gas-phase ion-pair formation e⁻ + Cu(allyl)2 → Cu(allyl)⁺ + allyl⁻ + e⁻ / B2GP-PLYP-D3(BJ)//ωB97X-D3(BJ) (remark: not checked against measurements) / thermochemical threshold energy at 0 K: 8.35 eV
wurtzite AlN [P63mc], interstitial Fe, charge +2, no free-carrier scattering, 1e20 defects/cm³, 300 K, relaxation-time approximation / PBEsol (partly with r2SCAN force constants) + T-matrix and Boltzmann transport (remark: the same calculation in r2SCAN missed its lab check on dopants that give free carriers; the defect's scattering is probably a little low) / phonon frequency (below which 50% of the heat is carried): 3.6 THz / phonon mean free path (below which 50% of the heat is carried): 330 nm